compound  system  method  remark  Hirshfeld moment of Mg [μB]  net spin moment [μB]
one Mg atom on a free-standing octahedral (1T) ZrS2 monolayer missing one S atom from its upper face  adsorption from the upper side, relaxed  r²SCAN+rVV10  the spin state depends on the k-mesh  0.00  2
isolated Mg atom on defective free-standing ML 1H-MoSe2 (one V_Se, upper Se sublayer)  at the saddle point for penetration through the sheet  r²SCAN+rVV10  the spin state depends on the k-mesh  0.06  0
one Mg atom on a free-standing octahedral (1T) HfSe2 monolayer missing one Se atom from its upper face  adsorption from the upper side, relaxed  r²SCAN+rVV10  the spin state depends on the k-mesh  0.00  2